Simulation summary

According to DFT-PBEsol, a freestanding (111) thin film (t = 0.68 nm) of platinum (space group Fm-3m) (3 atomic layers thick, top surface covered by an ordered hydrogen overlayer at 7.5 atoms nm⁻², T = 300 K, current ∥ [10-1], from atomic-sphere projections) has a ballistic conductance projected onto the H adsorbate, normalized to the total of 0.2 %, a G<sub>layer</sub>/G<sub>total</sub> (ballistic, layer 1 from the top) of 26.3 %, a G<sub>layer</sub>/G<sub>total</sub> (ballistic, layer 2 from the top) of 40.0 % and a G<sub>layer</sub>/G<sub>total</sub> (ballistic, layer 3 from the top) of 33.5 %.
According to DFT-r2SCAN, a freestanding (111) thin film (t = 0.65 nm) of hafnium nitride (space group Fm-3m) (thickness 5 atomic layers, two Hf-terminated surfaces, T = 300 K, I ∥ [10-1], resolved by atomic-sphere weights) (remark: magnetic here, unlike the bulk, perhaps spuriously) has a relative contribution of atomic layer 1 from the top (hafnium) to the ballistic conductance of 39.0 %, a relative contribution of atomic layer 2 from the top (nitrogen) to the ballistic conductance of 4.1 % and a relative contribution of atomic layer 3 from the top (hafnium) to the ballistic conductance of 13.9 %.
At the DFT-r2SCAN level, a freestanding (110) thin film (t = 2.92 nm) of platinum dialuminide (space group Fm-3m) (14 atomic layers thick, [1-10] transport at 300 K, states projected onto atom-centered spheres) shows a ballistic conductance projected onto layer 7 from the top (Al + Pt), normalized to the total of 7.3 %.
At the DFT-r2SCAN level, a freestanding (100) thin film (t = 1.1 nm) of cobalt monosilicide (space group P2<sub>1</sub>3) (20 atomic layers, Co/Si termination on both surfaces, each cut 0.87 Å above the next Co/Si layer, ordered Cl adlayer on the top surface at 5.2 atoms/nm², T = 300 K, transport along the higher-conductance in-plane <100> direction, projected onto atomic spheres) (remark: magnetic here, unlike the bulk, perhaps spuriously; functionals differ widely on its moments) shows a relative contribution of atomic layer 12 from the top (cobalt) to the ballistic conductance of 8.9 %, a relative contribution of atomic layer 13 from the top (cobalt) to the ballistic conductance of 11.1 %, a relative contribution of atomic layer 14 from the top (silicon) to the ballistic conductance of 0.8 %, a relative contribution of atomic layer 15 from the top (silicon) to the ballistic conductance of 0.6 %, a relative contribution of atomic layer 16 from the top (cobalt) to the ballistic conductance of 9.4 % and a relative contribution of atomic layer 17 from the top (cobalt) to the ballistic conductance of 16.4 %.
According to DFT-r2SCAN, a free-standing 0.87 nm diameter [111] nanowire of RuSi (space group Pm-3m) (24 atoms per repeat, as Ru12Si12, 300 K, current along the wire, by projection on atomic spheres) has a fraction of the ballistic conductance carried by undercoordinated atoms of 90.0 %.